First-principles data

Formula, Case, Functional, Remark, Energetically favored charge state [e]
an extra Bi atom in organosilicate glass (SiCOH) with one methyl group to each Si, Fermi level at mid-gap, DD-PBE0 on r2SCAN geometries, not checked against measurements; the glass is a bond-switching model, 0.00
an extra Cu atom in amorphous Al2SiO5, Fermi level at mid-gap, DD-PBE0 on r2SCAN geometries, not checked against measurements; a learned potential made the glass, 1
Li interstitial in a-In₂O₃, Fermi level at mid-gap, HSE06 on r2SCAN geometries, not checked against measurements; a learned potential made the glass, 1
Ca interstitial in a-Si₃N₄, Fermi level at mid-gap, HSE06 on r2SCAN geometries, not checked against measurements; a learned potential made the glass; no lower charge was tried; the guest binds to a flaw of the glass in some cells, 0.00